Q: What does transition-state theory on RPBE with r2SCAN+rVV10's prefactor give for an isolated Zn atom adsorbed at the B-type ledge of Ag(111) (triangular microfacet geometry) (remark: the same calculation in r2SCAN+rVV10 missed its lab check on barriers; the prefactor is assumed, and may be tenfold off; only a scale, as the barrier is under 3 kT)?
A: The rate constant k(250 °C) per path for descent of the step by the exchange mechanism is 1.5e+11 s⁻¹ and the rate constant k(400 °C) per path for descent of the step by the exchange mechanism is 2.6e+11 s⁻¹.

Q: What does transition-state theory on r2SCAN+rVV10 with PBEsol's prefactor give for Mo/V(110), single adatom at a close-packed step (remark: this method missed its lab check on barriers; the adatom is metastable, as it's lower once it enters or rearranges the surface; the prefactor is assumed, and may be tenfold off; only a scale, as the barrier is under 3 kT)?
A: The rate constant k(400 °C) per path for descent of the step by the exchange mechanism is 1.3e+11 s⁻¹.

Task: estimate the transition-state theory on r2SCAN+rVV10 with PBEsol's prefactor result for a single Ni adatom at an A step (with a square microfacet) of Hf(0001) (remark: this method missed its lab check on barriers; the slab's magnetism may be an artefact; the prefactor is assumed, and may be tenfold off).
Answer: rate constant k(25 °C) per path for descent of the step by the exchange mechanism 0.13 s⁻¹, rate constant k(100 °C) per path for descent of the step by the exchange mechanism 65 s⁻¹, rate constant k(250 °C) per path for descent of the step by the exchange mechanism 75000 s⁻¹ and rate constant k(400 °C) per path for descent of the step by the exchange mechanism 3.7e+06 s⁻¹

Q: What does transition-state theory on RPBE with r2SCAN+rVV10's prefactor give for a single Mg adatom at a close-packed step of Pt(100) (remark: the same calculation in r2SCAN+rVV10 missed its lab check on barriers; the prefactor is assumed, and may be tenfold off)?
A: The rate constant k(25 °C) per path for descent of the step by the exchange mechanism is 0.0097 s⁻¹, the rate constant k(100 °C) per path for descent of the step by the exchange mechanism is 9.0 s⁻¹, the rate constant k(250 °C) per path for descent of the step by the exchange mechanism is 22000 s⁻¹ and the rate constant k(400 °C) per path for descent of the step by the exchange mechanism is 1.6e+06 s⁻¹.

Task: estimate the transition-state theory on PBEsol with r2SCAN+rVV10's prefactor result for one Zn adatom at the A step of Al(111), the step with a square microfacet (remark: the same calculation in r2SCAN+rVV10 missed its lab check on barriers; the prefactor is assumed, and may be tenfold off; only a scale, as the barrier is under 3 kT).
Answer: rate constant k(25 °C) per path for descent of the step by the exchange mechanism 1.1e+12 s⁻¹, rate constant k(100 °C) per path for descent of the step by the exchange mechanism 1.2e+12 s⁻¹, rate constant k(250 °C) per path for descent of the step by the exchange mechanism 1.3e+12 s⁻¹ and rate constant k(400 °C) per path for descent of the step by the exchange mechanism 1.3e+12 s⁻¹

Q: What does transition-state theory on r2SCAN+rVV10 with PBEsol's prefactor give for a lone iridium adatom at an A step on Ir(111) whose edge has nickel in every second site (remark: this method missed its lab check on barriers; the adatom is metastable, as it's lower once it enters or rearranges the surface; the slab's magnetism may be an artefact; the added element's arrangement is assumed; the prefactor is assumed, and may be tenfold off)?
A: The rate constant k(25 °C) per path for descent of the step by the exchange mechanism is 5.4e+08 s⁻¹, the rate constant k(100 °C) per path for descent of the step by the exchange mechanism is 3.1e+09 s⁻¹, the rate constant k(250 °C) per path for descent of the step by the exchange mechanism is 2.2e+10 s⁻¹ and the rate constant k(400 °C) per path for descent of the step by the exchange mechanism is 6.7e+10 s⁻¹.

Q: What does transition-state theory on RPBE with PBEsol's prefactor give for an isolated Zr atom adsorbed at the B-type ledge of Pd(111) (triangular microfacet geometry) (remark: the same calculation in r2SCAN+rVV10 missed its lab check on barriers; the search for paths was incomplete; the adatom is metastable, as it's lower once it enters or rearranges the surface; a saddle lies slightly off the traced path; the slab's magnetism may be an artefact; the prefactor is assumed, and may be tenfold off; only a scale, as the barrier is under 3 kT)?
A: The rate constant k(25 °C) per path for descent of the step by the exchange mechanism is 2.4e+11 s⁻¹, the rate constant k(100 °C) per path for descent of the step by the exchange mechanism is 4e+11 s⁻¹, the rate constant k(250 °C) per path for descent of the step by the exchange mechanism is 7e+11 s⁻¹ and the rate constant k(400 °C) per path for descent of the step by the exchange mechanism is 9.7e+11 s⁻¹.

Q: What does transition-state theory on PBEsol with r2SCAN+rVV10's prefactor give for an isolated In atom adsorbed at the B-type ledge of Cu(111) (triangular microfacet geometry) (remark: the same calculation in r2SCAN+rVV10 missed its lab check on barriers; the prefactor is assumed, and may be tenfold off)?
A: The rate constant k(25 °C) per path for descent of the step by the exchange mechanism is 2.3e+08 s⁻¹, the rate constant k(100 °C) per path for descent of the step by the exchange mechanism is 1.2e+09 s⁻¹, the rate constant k(250 °C) per path for descent of the step by the exchange mechanism is 8e+09 s⁻¹ and the rate constant k(400 °C) per path for descent of the step by the exchange mechanism is 2.3e+10 s⁻¹.

Task: estimate the transition-state theory on RPBE with r2SCAN+rVV10's prefactor result for one Cr adatom at the A step of Au(111), the step with a square microfacet (remark: the same calculation in r2SCAN+rVV10 missed its lab check on barriers; the prefactor is assumed, and may be tenfold off; only a scale, as the barrier is under 3 kT).
Answer: rate constant k(25 °C) per path for descent of the step by the exchange mechanism 2.9e+11 s⁻¹, rate constant k(100 °C) per path for descent of the step by the exchange mechanism 3.8e+11 s⁻¹, rate constant k(250 °C) per path for descent of the step by the exchange mechanism 5.3e+11 s⁻¹ and rate constant k(400 °C) per path for descent of the step by the exchange mechanism 6.4e+11 s⁻¹